r²SCAN run on NbSe2, sheet, +1.5% uniaxial strain in its plane, at right angles to a shortest lattice vector finished: DOS within ~0.2 eV of E_F = 0.907 states/eV per atom
PBE run on LiCu₂ in P6/mmm finished: DOS within ~0.2 eV of E_F = 0.282 states/eV per atom, Fermi velocity averaged over the Fermi surface = 9.992 10⁵ m/s
WC run on Li₂F in P3̄m1 finished: DOS within ~0.2 eV of E_F = 0.137 states/eV per atom
PBEsol run on Sn₂GeTe₄Se₂, atomically thin sheet finished: DOS within ~0.2 eV of E_F = 0.387 states/eV per atom
LDA run on antiperovskite Sc₃SnC finished: DOS within ~0.2 eV of E_F = 0.489 states/eV per atom
PBE run on Mo6PtAl in Pm-3 (remark: doubtful) finished: DOS within ~0.2 eV of E_F = 0.623 states/eV per atom
r²SCAN run on ordered K₀.₅Na₀.₅TaS₃ in P4/mmm (remark: doubtful) finished: DOS within ~0.2 eV of E_F = 0.261 states/eV per atom
SCAN run on ordered CdS₀.₂₅Se₀.₇₅ in P4/mmm (remark: doubtful) finished: DOS within ~0.2 eV of E_F = 0.058 states/eV per atom
r²SCAN run on HfMoN₂ in P4/mmm finished: DOS within ~0.2 eV of E_F = 0.619 states/eV per atom, Fermi velocity averaged over the Fermi surface = 4.941 10⁵ m/s
LDA run on NiTi2 in Fm-3m finished: DOS within ~0.2 eV of E_F = 1.795 states/eV per atom, Fermi velocity averaged over the Fermi surface = 2.019 10⁵ m/s
PBE run on Pd₆Ge₂Si in P6̄2m, +1.2% (0001) biaxial strain finished: DOS within ~0.2 eV of E_F = 0.257 states/eV per atom, average in-plane stress (σ_xx + σ_yy)/2 (tensile > 0) = 1.847 GPa
LDA run on antiperovskite Fe₃RhN, (001) biaxial strain, ε_∥ = +1%, ε_⊥ = 0 finished: DOS within ~0.2 eV of E_F = 1.108 states/eV per atom, spin polarisation of the electronic states near the Fermi level = -24.27 %, highest spin moment of any atom = 2.450 μB
PBE run on ordered PdNiGe₀.₅Si₁.₅ in Pm finished: DOS within ~0.2 eV of E_F = 0.342 states/eV per atom
PBE+D3(BJ) run on MoPtSe₄ in P6̄m2 finished: DOS within ~0.2 eV of E_F = 0.528 states/eV per atom
PBE+D3(BJ) run on WReSe₄ in P6̄m2 finished: DOS within ~0.2 eV of E_F = 0.546 states/eV per atom, spin polarisation of the electronic states near the Fermi level = 11.43 %
LDA run on Mg₄VN₄ in P4̄3m, +2.4% (110) biaxial strain finished: DOS within ~0.2 eV of E_F = 0.374 states/eV per atom, spin polarisation of the electronic states near the Fermi level = 96.25 %, highest spin moment of any atom = 0.924 μB
PBEsol run on Li₄Na₂HgPb in P4/mmm, +1.6% (001) biaxial strain finished: DOS within ~0.2 eV of E_F = 0.417 states/eV per atom, strain energy = 1.108 meV per atom, average in-plane stress (σ_xx + σ_yy)/2 (tensile > 0) = 0.652 GPa
PBEsol run on Ta₃Al₅ in P4/mmm finished: DOS within ~0.2 eV of E_F = 0.450 states/eV per atom
PBE run on delta-WN in P-6m2, +3.6% shear strain between [11-20] and [0001] finished: DOS within ~0.2 eV of E_F = 0.526 states/eV per atom, Fermi velocity averaged over the Fermi surface = 6.808 10⁵ m/s, strain energy = 4.561 meV per atom, shearing stress (τ) = 4.062 GPa
PBEsol run on LiAu₃ in I4/mmm, (001) biaxial strain, ε_∥ = +2.25%, ε_⊥ = 0 finished: DOS within ~0.2 eV of E_F = 0.266 states/eV per atom, Fermi velocity averaged over the Fermi surface = 10.06 10⁵ m/s
PBEsol run on NaAgHgO₂ in I4mm finished: DOS within ~0.2 eV of E_F = 0.119 states/eV per atom
PBEsol run on L10 CuNi, [100] axis strained uniaxially by +3% (remark: doubtful) finished: DOS within ~0.2 eV of E_F = 1.194 states/eV per atom
rVV10 run on PdAuAg₆ in P4/mmm, [001] axis strained uniaxially by -3% finished: DOS within ~0.2 eV of E_F = 0.235 states/eV per atom
LDA (VWN) run on Cd₃SSeTe in P3m1 finished: DOS within ~0.2 eV of E_F = 0.241 states/eV per atom